Tm₃Ir [Pnma]
functional: r²SCAN
interband ε2 (0.5 eV): 74
interband ε2 (0.75 eV): 42
interband ε2 (1 eV): 33
interband ε2 (1.25 eV): 25
interband ε2 (1.5 eV): 18
interband ε2 (2 eV): 18